| crystal | symmetry | theory | Sc-3d N(EF) per eV per Sc atom | Hf-5d N(EF) per eV per Hf atom | Pt-5d N(EF) per eV per Pt atom | Al-3p N(EF) per eV per Al atom |
|---|---|---|---|---|---|---|
| Sc-Hf-Pt-Al compound ScHfPt₄Al₂ | P6̄m2, No. 187 | r²SCAN | 0.69 | 0.71 | 0.18 | 0.74 |